DFT results

Task: estimate the DFT (r2SCAN) result for NiZn2Cu4 in R3m.
Answer: mean atomic volume 11.9 Å^3/atom